DFT results

crystal, case, functional, remark, result
"loss of one Cl atom from adsorbed Ta(CH3)Cl to the surface, forming Ta(CH3)* and Cl*, on Si-terminated TaSi2(10-12)", -, RPBE//rev-vdW-DF2, -, activation energy (Ea) relative to the adsorbed reactant state 0.63 eV
Ru(CH2CHCH2)2* → Ru(CH2CHCH2)(CH2CHCH)* + H* on Ru(0001), -, RPBE//rev-vdW-DF2, "the barrier may be far too high, as the path may not begin at the reactant's lowest pose", activation energy (Ea) relative to the adsorbed reactant state 0.16 eV
CH3CH2CH2* → CH3CHCH2* + H* on W(110), -, rev-vdW-DF2, this method missed its lab check, activation energy (Ea) relative to the adsorbed reactant state 0.24 eV
dissociation of Ir(acac)2* into Ir(acac)* and acac* on the Ir(211) surface, acac: acetylacetonate, RPBE//rev-vdW-DF2, the saddle is mainly another motion than the bond's breaking, activation energy (Ea) relative to the adsorbed reactant state 0.57 eV
*Mo(CO)6 → *Mo(CO)5 + *CO on Mo(110) (CO precoverage 9.1 nm⁻²), lateral cell area: 1.75 nm², rev-vdW-DF2, this method missed its lab check on clean surfaces' barriers, "activation energy (Ea) relative to the adsorbed reactant state 0.70 eV; ETS − E(gas-phase reactant) -1.87 eV; transition-state energy relative to that on the clean surface, both referenced to the gas phase 2.74 eV"
the reaction CH2N* → HCN* + H* on Si-terminated tetragonal WSi2(112), -, RPBE//rev-vdW-DF2, "the barrier may be too low, as DFT didn't follow the whole path", activation energy (Ea) relative to the adsorbed reactant state 1.45 eV
CH3C(N)(O)N* → CH3C(N)N* + O* on Cu(111), -, r2SCAN+rVV10//rev-vdW-DF2, the same calculation in rev-vdW-DF2 missed its lab check, activation energy (Ea) relative to the adsorbed reactant state 0.12 eV
reaction chain-C6* → CCCCC* + C* on Al-terminated θ-CuAl2(001), chain-C6: a chain of bare carbon atoms, optB88-vdW//rev-vdW-DF2, the same calculation in rev-vdW-DF2 missed its lab check; the surface itself rearranges, activation energy (Ea) relative to the adsorbed reactant state 1.35 eV